{"formula": "Pt3Mg2In", "sg": "P4/mmm, #123", "xc": "rev-vdW-DF2", "calculated band gap [eV]": 0.00}
{"formula": "TiCoGe", "sg": "Pnma, #62", "xc": "r²SCAN", "calculated band gap [eV]": 0.00}
{"formula": "ordered Hf0.5Ti0.5CoB3", "sg": "Amm2, #38", "case": "SL with (m, n) = (1, 1)", "xc": "LDA", "calculated band gap [eV]": 0.00}
{"formula": "Th2CuAgAs2O2", "sg": "P-4m2, #115", "xc": "r²SCAN", "calculated band gap [eV]": 0.00}